Computed values

When VCl2 (P-3m1) is measured, a = 3.601, c = 5.835 Å (CdI2 type). According to MS2, CdI2-type VCl2 [P-3m1] has a unit-cell edge length a of 3.565 Å and a lattice parameter c of 6.326 Å.